formula, symmetry, system, theory, Seebeck coefficient at 600 K and a carrier concentration of 1e+18 cm⁻³ [uV/K], Seebeck coefficient at 600 K and a carrier concentration of 1e+19 cm⁻³ [uV/K], Seebeck coefficient at 600 K and a carrier concentration of 1e+20 cm⁻³ [uV/K], Seebeck coefficient at 600 K and a carrier concentration of 1e+21 cm⁻³ [uV/K]
Li6MoN4, P42/nmc, holes, r2SCAN + spin-orbit coupling, 735, 537, 343, 170